formula, case, theory, remark, energy relative to 0.5 perovskite CaTiO3 + 0.5 perovskite LaAlO3 [meV per formula unit]
perovskite CaTiO3 with 4 La for Ca and 4 Al for Ti in 8 formula units, "one quasi-random cell, stress-free", LDA, not checked against measurements; the perovskite cell's tilts and polarity may come from its cation order, 78.0